First-principles data

Formula  Space group  System  Method  Result
ordered Hf₀.₅Zr₀.₅Si  -  slab cut parallel to the (001) plane, about 12 Å thick, orientation given in the ordered crystal's axes, with scandium in place of the outermost zirconium  DFT (PBEsol)  avg. NN distance rNN 2.544 angstrom; vertical distance between the top and bottom atoms 11.16 angstrom; nearest-neighbour distance from a substitution site to the rest of the slab 2.619 angstrom
rock-salt ScN  Fm-3m  (001) surface, 11.2 Å film  DFT (PBEsol)  avg. NN distance rNN 2.186 angstrom; slab thickness d between the centres of the outermost atoms 8.834 angstrom; smallest interatomic separation 2.164 angstrom
orthorhombic ordered Zr₀.₅Ti₀.₅Si₂(110) surface  F222  thickness t = 6.4 Å  DFT (PBEsol)  avg. NN distance rNN 2.503 angstrom; slab thickness d between the centres of the outermost atoms 5.627 angstrom; smallest interatomic separation 2.434 angstrom
InGa4As3Sb2  Cm  (010) surface, 4.2 Å film  DFT (PBEsol)  avg. NN distance rNN 2.480 angstrom; slab thickness d between the centres of the outermost atoms 3.256 angstrom; smallest interatomic separation 2.413 angstrom
Sb3GaSeS3Te2  Cm  sheet, 2 layers  r2SCAN+D3(BJ)  avg. NN distance rNN 2.623 angstrom; vertical distance between the top and bottom atoms 15.97 angstrom; average layer-to-layer distance 9.421 angstrom
zirconia  -  slab cut parallel to the (001) plane, t ≈ 8 Å, outermost Zr atoms replaced with Hf  DFT (PBEsol)  avg. NN distance rNN 1.992 angstrom; vertical distance between the top and bottom atoms 6.418 angstrom; nearest-neighbour distance from a substitution site to the rest of the slab 1.928 angstrom
chromium dioxide  -  slab cut parallel to the (100) plane, t ≈ 9 Å, outermost O atoms replaced with S  DFT (PBEsol)  avg. NN distance rNN 1.890 angstrom; vertical distance between the top and bottom atoms 9.612 angstrom; nearest-neighbour distance from a substitution site to the rest of the slab 2.239 angstrom
tetragonal potassium tetrachloroaurate(100) surface  I4/mcm  thickness t = 7.1 Å  DFT-LDA  avg. NN distance rNN 2.417 angstrom; slab thickness d between the centres of the outermost atoms 5.837 angstrom; smallest interatomic separation 2.281 angstrom
AgPt3Au2  C2  (100) surface, 9.3 Å film  r2SCAN meta-GGA  avg. NN distance rNN 2.760 angstrom; slab thickness d between the centres of the outermost atoms 7.395 angstrom; smallest interatomic separation 2.663 angstrom
YScInN3  Imm2  (010) surface, 4.7 Å film  r2SCAN meta-GGA  avg. NN distance rNN 2.253 angstrom; slab thickness d between the centres of the outermost atoms 2.591 angstrom; smallest interatomic separation 2.160 angstrom
rhombohedral ordered ZnSe₀.₄Te₀.₆(112̄0) surface  R3m  thickness t = 8.4 Å  DFT (PBEsol)  avg. NN distance rNN 2.493 angstrom; slab thickness d between the centres of the outermost atoms 7.026 angstrom; smallest interatomic separation 2.382 angstrom
tetragonal potassium bismuth sulfide(110) surface  P4/mmm  thickness t = 8.9 Å  DFT (PBEsol)  avg. NN distance rNN 2.820 angstrom; slab thickness d between the centres of the outermost atoms 6.843 angstrom; smallest interatomic separation 2.755 angstrom